First-principles data

amorphous Ir39Ti33Zr28 / r2SCAN (remark: a learned potential made the glass; this method failed its lab check) / total thermal conductivity at 300 K: 4.29 W/(m K) / electronic thermal conductivity at 300 K: 3.82 W/(m K) / vibrational thermal conductivity at 300 K: 0.47 W/(m K)
amorphous W53B37N5Ta5 / r2SCAN (remark: a learned potential made the glass; this method failed its lab check) / total thermal conductivity at 300 K: 4.66 W/(m K) / electronic thermal conductivity at 300 K: 4.13 W/(m K) / vibrational thermal conductivity at 300 K: 0.52 W/(m K)
amorphous Ti60Si40 / r2SCAN (remark: a learned potential made the glass; this method failed its lab check) / total thermal conductivity at 300 K: 4.26 W/(m K) / electronic thermal conductivity at 300 K: 3.45 W/(m K) / vibrational thermal conductivity at 300 K: 0.81 W/(m K)
amorphous Mo58N33Ti9 / r2SCAN (remark: a learned potential made the glass; some cells are partly ordered; this method failed its lab check) / total thermal conductivity at 300 K: 4.60 W/(m K) / electronic thermal conductivity at 300 K: 3.91 W/(m K) / vibrational thermal conductivity at 300 K: 0.69 W/(m K)
amorphous B17Ni63Si20 / r2SCAN (remark: a learned potential made the glass; this method failed its lab check) / total thermal conductivity at 300 K: 5.31 W/(m K) / electronic thermal conductivity at 300 K: 4.49 W/(m K) / vibrational thermal conductivity at 300 K: 0.82 W/(m K)
amorphous Ni45Hf31P24 / r2SCAN (remark: a learned potential made the glass; this method failed its lab check) / total thermal conductivity at 300 K: 3.37 W/(m K) / electronic thermal conductivity at 300 K: 2.94 W/(m K) / vibrational thermal conductivity at 300 K: 0.43 W/(m K)
amorphous Zr39Cu33Ti28 / r2SCAN (remark: a learned potential made the glass; some cells are partly ordered; this method failed its lab check) / total thermal conductivity at 300 K: 5.02 W/(m K) / electronic thermal conductivity at 300 K: 4.38 W/(m K) / vibrational thermal conductivity at 300 K: 0.64 W/(m K)
amorphous Cu68N32 / r2SCAN (remark: a learned potential made the glass; this method failed its lab check) / total thermal conductivity at 300 K: 2.25 W/(m K) / electronic thermal conductivity at 300 K: 1.74 W/(m K) / vibrational thermal conductivity at 300 K: 0.51 W/(m K)
amorphous Ca55Mg45 / r2SCAN (remark: a learned potential made the glass; this method failed its lab check) / total thermal conductivity at 300 K: 11.6 W/(m K) / electronic thermal conductivity at 300 K: 11.2 W/(m K) / vibrational thermal conductivity at 300 K: 0.44 W/(m K)
amorphous N23Ta77 / r2SCAN (remark: a learned potential made the glass; some cells are partly ordered; this method failed its lab check) / total thermal conductivity at 300 K: 4.34 W/(m K) / electronic thermal conductivity at 300 K: 3.83 W/(m K) / vibrational thermal conductivity at 300 K: 0.50 W/(m K)
amorphous Cu14P18Zr68 / r2SCAN (remark: a learned potential made the glass; this method failed its lab check) / total thermal conductivity at 300 K: 4.64 W/(m K) / electronic thermal conductivity at 300 K: 4.09 W/(m K) / vibrational thermal conductivity at 300 K: 0.55 W/(m K)
amorphous P7Si15Ta26W52 / r2SCAN (remark: a learned potential made the glass; this method failed its lab check) / total thermal conductivity at 300 K: 4.60 W/(m K) / electronic thermal conductivity at 300 K: 4.09 W/(m K) / vibrational thermal conductivity at 300 K: 0.51 W/(m K)
amorphous Zr51Ca28Ti16P5 / r2SCAN (remark: a learned potential made the glass; the alloy has partly unmixed; this method failed its lab check) / total thermal conductivity at 300 K: 4.07 W/(m K) / electronic thermal conductivity at 300 K: 3.61 W/(m K) / vibrational thermal conductivity at 300 K: 0.46 W/(m K)
amorphous W53Y47 / r2SCAN (remark: a learned potential made the glass; the alloy has partly unmixed; this method failed its lab check) / total thermal conductivity at 300 K: 4.11 W/(m K) / electronic thermal conductivity at 300 K: 3.69 W/(m K) / vibrational thermal conductivity at 300 K: 0.41 W/(m K)
amorphous Mo46Ni27W27 / r2SCAN (remark: a learned potential made the glass; this method failed its lab check) / total thermal conductivity at 300 K: 6.65 W/(m K) / electronic thermal conductivity at 300 K: 5.99 W/(m K) / vibrational thermal conductivity at 300 K: 0.66 W/(m K)
amorphous Zr67Ti33 / r2SCAN (remark: a learned potential made the glass; some cells are partly ordered; this method failed its lab check) / total thermal conductivity at 300 K: 5.47 W/(m K) / electronic thermal conductivity at 300 K: 4.82 W/(m K) / vibrational thermal conductivity at 300 K: 0.65 W/(m K)
amorphous Nb0.7Si0.3 / r2SCAN (remark: a learned potential made the glass; this method failed its lab check) / total thermal conductivity at 300 K: 4.88 W/(m K) / electronic thermal conductivity at 300 K: 4.26 W/(m K) / vibrational thermal conductivity at 300 K: 0.62 W/(m K)
amorphous B38Ni50Ta12 / r2SCAN (remark: a learned potential made the glass; this method failed its lab check) / total thermal conductivity at 300 K: 4.70 W/(m K) / electronic thermal conductivity at 300 K: 4.08 W/(m K) / vibrational thermal conductivity at 300 K: 0.62 W/(m K)
amorphous Ta40W40Si20 / r2SCAN (remark: a learned potential made the glass; this method failed its lab check) / total thermal conductivity at 300 K: 4.54 W/(m K) / electronic thermal conductivity at 300 K: 4.04 W/(m K) / vibrational thermal conductivity at 300 K: 0.50 W/(m K)
amorphous Ta0.4W0.4Si0.1C0.1 / r2SCAN (remark: a learned potential made the glass; this method failed its lab check) / total thermal conductivity at 300 K: 4.72 W/(m K) / electronic thermal conductivity at 300 K: 4.20 W/(m K) / vibrational thermal conductivity at 300 K: 0.51 W/(m K)
amorphous Al16Cu23Mo61 / r2SCAN (remark: a learned potential made the glass; some cells are partly ordered; this method failed its lab check) / total thermal conductivity at 300 K: 5.74 W/(m K) / electronic thermal conductivity at 300 K: 5.04 W/(m K) / vibrational thermal conductivity at 300 K: 0.71 W/(m K)
amorphous Cu31Si16Zn26Zr27 / r2SCAN (remark: a learned potential made the glass; some cells are partly ordered; this method failed its lab check) / total thermal conductivity at 300 K: 4.20 W/(m K) / electronic thermal conductivity at 300 K: 3.62 W/(m K) / vibrational thermal conductivity at 300 K: 0.58 W/(m K)
amorphous Nb0.7Ge0.3 / r2SCAN (remark: a learned potential made the glass; this method failed its lab check) / total thermal conductivity at 300 K: 4.92 W/(m K) / electronic thermal conductivity at 300 K: 4.23 W/(m K) / vibrational thermal conductivity at 300 K: 0.69 W/(m K)
amorphous Au3Mg70Zn27 / r2SCAN (remark: a learned potential made the glass; this method failed its lab check) / total thermal conductivity at 300 K: 15.8 W/(m K) / electronic thermal conductivity at 300 K: 15.3 W/(m K) / vibrational thermal conductivity at 300 K: 0.52 W/(m K)